DFT results

## TiTeSe₄O₁₂ in P1̄, #2
PBEsol results
remark: doubtful: the cell and its end members may not have kept one structure
energy of mixing from TeSe2O6 and TiSe2O6 in the P21/c structure: 1.406 meV/atom